Simulation summary

Compound & Symmetry & System & Functional & Remark & Result \\
\hline
Pb3Ti2SnO9 & Cm & +1.5% shear strain between [001] and [010] & DFT-PBE & - & effective mass of electrons 1.31 mₑ \\
RbAgF$_3$ & Pm$\bar{3}$m & started as Pm-3m & SevenNet-0 (machine-learned potential) & - & G$_H$ 12.65 GPa; Young's modulus (Voigt–Reuss–Hill average) 34.48 GPa; elastic stiffness c11 69.11 GPa; elastic stiffness c12 28.13 GPa; elastic stiffness c44 9.07 GPa; Voigt-Reuss-Hill Poisson ratio ν$_{VRH}$ 0.362 \\
WMoS$_3$Se & P3m1 & +2% biaxial strain in the (0001) plane & PBE+D3(BJ) & - & strain perpendicular to the (0001) plane -0.668 % \\
RbAsTe$_2$ & P4/mbm & - & DFT-r2SCAN & - & calculated VBM–CBM gap 0.00 eV \\
KMgSb & P4/nmm & -1.5% biaxial strain in the (110) plane & DFT (LDA) & doubtful & average electronic part of the relative permittivity 7.770; mean long-wavelength refractive index 2.788 \\
SiP & - & sheet, -2% biaxial strain in its plane & DFT-r2SCAN & - & hole conductivity effective mass (directional harmonic mean) 0.393 mₑ \\
B2 MgY & Pm-3m & - & DFT (LDA) & - & density of states within about 0.2 eV of the Fermi energy 1.199 states/eV per atom; average band velocity magnitude at E$_F$ 2.887 10⁵ m/s \\
Cr$_3$AlB$_6$O$_{15}$ & R3 & - & PBE+U & - & magnetic moment per atom 0.12 Bohr magnetons per atom \\
Ba$_2$TiPbO$_6$ & Fm$\bar{3}$m & -3.6% biaxial strain in the (001) plane, other dimensions held & DFT-PBEsol & - & E(ε) − E(0) 47.34 meV atom⁻¹; average in-plane stress (σ$_{xx}$ + σ$_{yy}$)/2 (tensile > 0) -16.12 GPa \\
CsHg4As3 & P4/mmm & - & PET-MAD-S 1.6 (machine-learned potential) & doubtful: it relaxed to a cell whose proportions differ from the given one's by over 8% & G$_H$ 9.49 GPa; Young's modulus (Voigt–Reuss–Hill average) 25.15 GPa; elastic stiffness c11 45.49 GPa; elastic stiffness c12 17.23 GPa; elastic stiffness c13 17.85 GPa; elastic stiffness c33 26.25 GPa \\
La4Ni3O10 & I4/mmm & +1% uniaxial strain along [001] & SevenNet-l3i5 (machine-learned potential) & - & E(ε) − E(0) 0.582 meV atom⁻¹; axial stress under uniaxial loading (tensile positive) 1.457 GPa \\
InGa3Se3S & P3m1 & +1% uniaxial strain along [0001] & PET-OMat-S+D3(BJ) (machine-learned potential) & - & average volume per atom 25.2 Å³ per atom \\